Computed values

| formula | space group | method | result |
|---|---|---|---|
| MgTiIn₂ | P4/mmm | DFT (r2SCAN) | ρλ figure of merit along the worst transport axis 24.0 ×10⁻¹⁶ Ω m² |
| MgPtAu2 | I-4m2 | DFT (r2SCAN) | ρλ figure of merit along the worst transport axis 16.4 ×10⁻¹⁶ Ω m² |
| MoPd₂Au | P4/mmm | DFT (r2SCAN) | ρλ figure of merit along the worst transport axis 14.0 ×10⁻¹⁶ Ω m² |
| SrMgAgIn₂ | Imm2 | DFT (r2SCAN) | ρλ figure of merit along the worst transport axis 14.6 ×10⁻¹⁶ Ω m² |
| Hf₂CoAs | P2₁/m | DFT (r2SCAN) | ρλ figure of merit along the worst transport axis 30.2 ×10⁻¹⁶ Ω m² |
| La2Cu3AgAs4 | P-4m2 | DFT (r2SCAN) | ρλ figure of merit along the worst transport axis 415 ×10⁻¹⁶ Ω m² |
| Pd₃Cu₆Au | P2₁/m | DFT (r2SCAN) | ρλ figure of merit along the worst transport axis 12.6 ×10⁻¹⁶ Ω m² |
| Zr₆NiSe₂ | P6̄2m | DFT (r2SCAN) | ρλ figure of merit along the worst transport axis 130 ×10⁻¹⁶ Ω m² |
| Ca2TiIrO6 | P21/c | DFT (r2SCAN) | ρλ figure of merit along the worst transport axis 37.5 ×10⁻¹⁶ Ω m²; current spin polarization -100 % |
| Mg₃Zn₂In₂ | C2/m | DFT (r2SCAN) | ρλ figure of merit along the worst transport axis 13.3 ×10⁻¹⁶ Ω m² |
| Bi₄InS₇ | Cm | r2SCAN+rVV10 | ρλ figure of merit along the worst transport axis 66.7 ×10⁻¹⁶ Ω m² |
| Sr₂Mg₆In₃ | P6̄2m | DFT (r2SCAN) | ρλ figure of merit along the worst transport axis 34.0 ×10⁻¹⁶ Ω m² |
| Ni₇Al₁₂ | P1̄ | DFT (r2SCAN) | ρλ figure of merit along the worst transport axis 24.4 ×10⁻¹⁶ Ω m² |
| CaRu₄B₄ | P4₂/nmc | DFT (r2SCAN) | ρλ figure of merit along the worst transport axis 14.3 ×10⁻¹⁶ Ω m² |
| Li4Ag4Au | I4/mmm | DFT (r2SCAN) | ρλ figure of merit along the worst transport axis 18.8 ×10⁻¹⁶ Ω m² |
| Pt₂ZnAl | P4/mmm | DFT (r2SCAN) | ρλ figure of merit along the worst transport axis 16.0 ×10⁻¹⁶ Ω m² |